Calculated properties

Sc3RuCl4 (I4/m, #87), (100) surface by r²SCAN+rVV10 => surface energy γ 0.14 J/m²